Simulation summary

formula	symmetry	case	functional	remark	result
low-cristobalite SiO2(101) with 4.9 single silanol groups per square nanometre	-	reaction O-Ru(C5H5)* + O3 → O-Ru(C5H5O3)* (oxidant's insertion; following O-H* + RuCp2 → O-Ru(C5H5)* + CpH; the grafted Ru is bonded to one O and one OH of the surface), cell cross-section 1.63 nm² parallel to the surface	HSE06-D3(BJ)//r2SCAN+rVV10	not checked against measurements; a barrierless path may exist; a spin crossing wasn't calculated; its electronic state is in doubt; one determinant describes ozone poorly	transition state energy with respect to the isolated reactants -0.05 eV; reverse reaction barrier 1.39 eV
elementary step Zn(C2H5)F* + * → ZnF* + C2H5* on Pt(111)	-	-	harmonic transition-state theory on RPBE//rev-vdW-DF2	the saddle is mainly another motion than the bond's breaking	base-10 logarithm of the forward reaction rate constant in s⁻¹ at 200 °C 10.7; base-10 logarithm of the forward reaction rate constant in s⁻¹ at 300 °C 11.1; base-10 logarithm of the forward reaction rate constant in s⁻¹ at 400 °C 11.3; log10(k_rev/s⁻¹) at 300 °C, per site at unit coverages 1.1; reactive sticking coefficient at 300 °C (log10) -3.7
uncovered Cu(111) substrate	-	one impact of a neutral 25 eV Kr atom, launched straight down at a 0 K slab, toward a spot 0.1 Å from the highest Cu atom, on a line 0.10 Å from a top Cu and 1.36 Å from another Cu 2.1 Å below the top	r2SCAN molecular dynamics	one trajectory, not a mean	kinetic energy of the remaining atoms at the end of the simulation (602 fs) 2.99 eV; ΔE_pot(t_end = 602 fs) 5.79 eV; time-integrated power lost through damping to the surrounding solid at the end of the 602 fs trajectory 15.50 eV
a-InZnO (In:Zn = 5:1)	-	O atom (bonded to 4 In; 3.10 Å from the defect) at an O vacancy (charge 0; the missing O was bonded to 3 In; nearest metals In at 1.6 Å, In at 1.9 Å, In at 2.1 Å, In at 3.6 Å and In at 3.6 Å)	LAK on r2SCAN geometries	such values missed their lab check; a learned potential made the glass	¹⁷O C_Q 1.27 MHz
monoclinic ZrO2	-	defect pair of Ge replacing Zr and Si replacing Zr, charge-state-specific ground-state geometry	DD-r2SCAN	the supercell may bias an open shell's anisotropy; not checked against measurements	biaxial strain coefficient of the formation energy ((001) plane, tensile strain positive) in charge state +1, Fermi energy at the valence-band maximum 221 meV/%; strain coefficient of the formation energy for uniaxial stress along [100], tension positive, charge state q = +1, E_F = VBM 28 meV/%
amorphous In2O3	-	O atom (neighbours In at 2.13 Å (which has 6 O), In at 2.19 Å (6 O), In at 2.25 Å (6 O), In at 2.28 Å (6 O)), defect-free, quenched sample 7	LAK ΔSCF on r2SCAN geometries	not checked against measurements; a learned potential made the glass	O 1s core-level binding energy shift relative to the O average in the defect-free film -0.33 eV
4H-SiC	P6_3mc	defect pair of Ti replacing Si and a C vacancy, charge-state-specific ground-state geometry	DD-r2SCAN	not checked against measurements	relaxation volume for q = +1, E_F at the VBM 1.0 Å³; ΔV_rel (q = +1, E_F = E_C) 1.5 Å³; biaxial strain coefficient of the formation energy ((001) plane, tensile strain positive) in charge state +1, Fermi energy at the valence-band maximum -63 meV/%; strain derivative of the defect formation energy for uniaxial stress along [100] (tensile strain positive), charge state +1, E_F at the VBM, minimum over defect orientations -49 meV/%; maximum strain derivative of the defect formation energy over orientations, uniaxial tension along [100], charge state +1, Fermi level at the VBM 23 meV/%
monoclinic HfO2	P21/c	N on O's site next to Y on Hf's site, charge -1, spin 1/2, on the O site with 4 Hf at a mean 2.20 Å, about C1 symmetry, nucleus: Y with 6 O at 2.14 to 2.32 Å and 1 N at 2.45 Å, part of the defect, 2.45 Å from the atom with the most spin	PBEsol on HSE06 geometries	this charge is never the stable one	N↑ − N↓ in the atom's Voronoi cell 0.031 electrons
Pd_4 on Si(111):CH3, one CH3 per outermost Si atom	-	lowest total energy among the structures sampled, no cluster-surface reaction	HSE06+D3(BJ)//r2SCAN+rVV10	the same calculation in r2SCAN+rVV10 missed its lab check; may include a change of the surface itself; an atom lies within the surface; the lowest form lies wholly beneath the top layer; the flat form isn't level	average adatom–adatom binding energy per atom of the cluster, isolated-adatom reference (positive = attractive) 0.32 eV
a-InZnO (In:Zn = 1:5)	-	H atom (neighbours Zn at 1.66 Å (which has 3 O), Zn at 1.76 Å (4 O), Zn at 2.22 Å (4 O); nearest O at 2.39 and 2.55 Å) at interstitial H (charge -1; as H on metal; nearest metals Zn at 1.7 Å, Zn at 1.8 Å, Zn at 2.2 Å, Zn at 2.7 Å and Zn at 2.7 Å)	DFT-r2SCAN	such values missed their lab check, which had only other elements; a learned potential made the glass; usually not the lowest form at this charge	²H QCC (C_Q) 0.048 MHz; electric-field-gradient (EFG) asymmetry η 0.62
a-In–Ga–Zn–O with cation ratio In:Ga:Zn = 2:3:1	-	In atom (bonded to 6 O; 2.66 Å from the defect) at interstitial H (charge +1; as a hydroxyl; nearest metals Ga at 2.6 Å, In at 2.7 Å, In at 2.7 Å, Zn at 3.2 Å and Ga at 3.2 Å)	DFT-r2SCAN	such values missed their lab check, which had only other elements; a learned potential made the glass; includes a lasting rearrangement of the glass	¹¹⁵In NQCC (C_Q) 119 MHz; electric-field-gradient (EFG) asymmetry η 0.33
the gas-phase ligand exchange BCl(CH3)2 + Al(CH3)3 → B(CH3)3 + Al(CH3)2Cl	-	-	transition-state theory with Eckart tunneling on ωB97M-V//ωB97X-D3(BJ)	not checked against measurements; overstated, as the saddle lies below the reactants	base-10 logarithm of the high-pressure-limit probability of reaction per collision at 100 °C -3.8; base-10 logarithm of the high-pressure-limit probability of reaction per collision at 200 °C -4.2; base-10 logarithm of the high-pressure-limit probability of reaction per collision at 300 °C -4.5; base-10 logarithm of the high-pressure-limit probability of reaction per collision at 400 °C -4.6
HfZrO4	Pc	Ga on Hf's site next to Sr on Hf's site, polar orthorhombic phase, Hf and Zr in alternate (001) planes, charge -3	DFT-r2SCAN	-	atoms-in-molecules (AIM) charge of one oxygen atom 3.0 Å from the defect's center -1.34 e; atoms-in-molecules (AIM) charge of one oxygen atom 3.4 Å from the defect's center -1.32 e; atoms-in-molecules (AIM) charge of one oxygen atom 3.5 Å from the defect's center -1.30 e; atoms-in-molecules (AIM) charge of one oxygen atom 3.6 Å from the defect's center -1.33 e; atoms-in-molecules (AIM) charge of one oxygen atom 3.8 Å from the defect's center -1.33 e; atoms-in-molecules (AIM) charge of one oxygen atom 4.0 Å from the defect's center -1.32 e
Ta(CH3)3Cl2* dissociation into Ta(CH2)(CH3)2Cl2* and H* on Si-terminated TaSi2(10-12) with 17.7 preadsorbed Ta atoms per nm²	-	1.53 nm² of surface per periodic cell	harmonic transition-state theory on rev-vdW-DF2	this method missed its lab check on clean surfaces' barriers; the layer has a lower arrangement that the search missed; may be too fast, as any rise to the separated fragments isn't counted	reactive sticking coefficient at 300 °C (log10) 0.0
gaseous MoCl(NMe2)	-	name: chloro(dimethylamido)molybdenum	binary-encounter-Bethe (BEB) theory on G0W0 levels//ωB97X-D3(BJ)	not checked against measurements	total electron-impact ionization cross section Q_ion(50 eV) 17.7 Å²; total electron-impact ionization cross section Q_ion(70 eV) 18.4 Å²; total electron-impact ionization cross section Q_ion(100 eV) 17.7 Å²; total electron-impact ionization cross section Q_ion(200 eV) 13.8 Å²; total electron-impact ionization cross section Q_ion(500 eV) 8.03 Å²; total electron-impact ionization cross section Q_ion(1000 eV) 4.85 Å²
hydroxylated hexagonal La2O3(0001) at a coverage of 10.0 OH per nm²	-	reaction OH* + H2S → SH* + H2O (surface group's replacement), cell cross-section 1.20 nm² parallel to the surface	r2SCAN+rVV10	not checked against measurements; no saddle was found; the barrier from the intact adsorbed state is unknown; the product isn't quite the equation's	E_a (relative to the path's starting point) 0.00 eV; effective energy barrier including the desorption step (largest climb from any state to any later state) 0.43 eV